[optB88-vdW//r2SCAN+rVV10] amorphous SiO2 surface bearing 4.1 OH groups per nm², MoCl5 adsorbed on a full inhibitor layer of (tert-butyl)(dimethylamino)dimethylsilane (bound by SiMe2(tBu)(NMe2) + H* → SiC6H15* + C2H7N; 2.1 per nm²), less one molecule per cell,, 1.45 nm² surface unit cell (remark: not checked against measurements; one patch of a glass that a learned potential made; the slab has a lower form): energy change on adsorption of the intact molecule (negative if bound) = -0.93 eV